Calculated properties

Compound & Space group & Case & Theory & Remark & Surface energy γ [J/m²] & lab value \\
\hline
(100) YVAl6 surface & I4mm & 6.0 Å thick layer & PET-OMat-S (machine-learned potential) & - & 1.27 & - \\
(110) zinc-blende ZnSe surface & - & 12.0 Å thick layer & GGA-PBEsol & - & 0.42 & surface energy 0.6 J/m² ((110) face, fracture energy, fracture experiments) \\
(11-20) GaAlO3 surface & R3c & 7.3 Å thick layer & PBE+D3(BJ) & doubtful: it includes the strain energy of another functional's geometry & 1.97 & - \\
(110) TaNbC2 surface & P4/mmm & 8.9 Å thick layer & DFT-LDA & doubtful: it includes the strain energy of another functional's geometry & 2.02 & - \\
TiAl2 & Cmmm & (100) surface, 5.9 Å film & GGA-PBE & - & 1.73 & - \\
(001) rock-salt lithium chloride surface & Fm-3m & 12.9 Å thick layer & PET-OMat-S (machine-learned potential) & - & 0.12 & - \\
WTiO4 & Cmmm & (010) surface, 13.7 Å film & DFT-LDA & doubtful: it includes the strain energy of another functional's geometry & 1.04 & - \\
ZnSiP2 & P3m1 & (11-20) surface, 3.7 Å film & MACE-MPA-0 (machine-learned potential) & - & 0.50 & - \\
(111) L12 Fe3Pd surface & - & 6.5 Å thick layer & GGA-PBEsol & doubtful: it includes the strain energy of another functional's geometry & 2.16 & - \\
AuScO2 & P63/mmc & (10-10) surface, 13.9 Å film & DFT-LDA & doubtful: it includes the strain energy of another functional's geometry & 0.94 & - \\
Ti2N2O & Cmc21 & (010) surface, 12.1 Å film & PBEsol+U & doubtful: it includes the strain energy of another functional's geometry & 1.49 & - \\
(100) ScNi2Si2 surface & I4/mmm & 5.7 Å thick layer & r²SCAN & doubtful: it includes the strain energy of another functional's geometry & 2.07 & - \\
(11-20) hexagonal close-packed lutetium surface & - & 7.0 Å thick layer & GGA-PBEsol & doubtful: it includes the strain energy of another functional's geometry & 1.24 & - \\
(11-20) ZnSnTe3 surface & R3m & 6.3 Å thick layer & MACE-MPA-0 (machine-learned potential) & - & 0.16 & - \\
(10-10) wurtzite gallium nitride surface & P6_3mc & 5.5 Å thick layer & SevenNet-l3i5 (machine-learned potential) & - & 1.40 & - \\
NaAuO2 (sodium aurate) & C2/m & (100) surface plane, 11.9 Å thick layer & MACE-MPA-0 (machine-learned potential) & - & 0.26 & - \\
IrCo2 & Immm & (100) surface, 6.4 Å film & SevenNet-l3i5 (machine-learned potential) & - & 3.47 & - \\
(10-10) NbTiN2 surface & P-3m1 & 7.6 Å thick layer & r²SCAN & doubtful: it includes the strain energy of another functional's geometry & 1.99 & - \\
(100) Cu3Al surface & Pmmn & 6.4 Å thick layer & DFT-LDA & doubtful: it includes the strain energy of another functional's geometry & 1.73 & - \\
(010) TaMo4 surface & Fmmm & 6.8 Å thick layer & PW91 & doubtful: it includes the strain energy of another functional's geometry & 2.88 & - \\
(001) Zr2N surface & P4_2/mnm & 4.9 Å thick layer & GGA-PBE & doubtful: it includes the strain energy of another functional's geometry & 2.12 & - \\
(001) α-molybdenum disilicide surface & I4/mmm & 11.7 Å thick layer & SevenNet-0 (machine-learned potential) & - & 1.19 & - \\
(111) face-centered cubic silver surface & - & 4.8 Å thick layer & DFT-LDA & - & 1.35 & Ag (Fm-3m): mean surface energy 1.12 J/m² (polycrystal) \\
AuCuIn2 & P-3m1 & (10-10) surface, 7.3 Å film & AM05 & doubtful: it includes the strain energy of another functional's geometry & 0.94 & - \\